## Ag3Bi4MgSr2 in P-4m2
r2SCAN+SOC results
density of states within about 0.4 eV of the Fermi level: 0.172 states/eV per atom

## K2PdTe2 in Immm
r²SCAN results
bulk modulus: 25 GPa

## Ge4SiSn5 in Cm
r²SCAN results
mean distance from Ge to its 4 nearest neighbours: 2.583 Å
mean distance from Si to its 4 nearest neighbours: 2.551 Å

## Ag2S3Si in Cmc21, (100) face, slab thickness = 11.4 Å
r²SCAN results
calculated band gap: 2.19 eV

## Cr2TiHf2N5 in Imm2
v2-sregTM results
density of states within about 0.4 eV of the Fermi level: 0.372 states/eV per atom
spin polarisation near the Fermi level: -6.91 %
largest spin moment on one atom: 2.488 μB

## Co3CuTaTi in R3m, neutral Ti vacancy (VTi), relative to the pure elements, supercell of 24 atoms
optPBE-vdW results
remark: doubtful: it includes the strain energy of another functional's geometry
defect formation energy: 2.49 eV

## BeSe3Te2Zn4 in Imm2, (100) face, slab thickness = 4.0 Å
HSE results
surface energy: 0.24 J/m2

## IrNbNiZn in I-4m2, Co substitutional on Ni (CoNi), 1-in-8 replacement
r²SCAN results
substitution energy: 0.26 eV

## Cs2F4O2W in C2/m, (010) face, slab thickness = 9.2 Å
HSE results
calculated band gap: 4.08 eV

## AlGa2PSb2 in P1, neutral Ga vacancy (VGa) (site 3 of 4), relative to the pure elements, supercell of 36 atoms
GGA-PBEsol results
defect formation energy: 2.35 eV

## titanite-type CaGe2O5 in C2/c, Re substitutional on Ca (ReCa), x_Re = 25%
DD-RSH-CAM results
calculated widest gap near the Fermi level: 2.252 eV
calculated gap between filled and empty levels: 1.748 eV
net spin moment of the cell: 3 μB

## FeGe3Ir4La2 in P-4m2, neutral Ge-on-Ir antisite (GeIr) (site 2 of 3), 30-atom supercell
PBEsol+DMFT results
remark: not the ground state
largest lasting moment of a d shell in the paramagnet: 2.352 μB
largest instantaneous moment of a d shell: 2.641 μB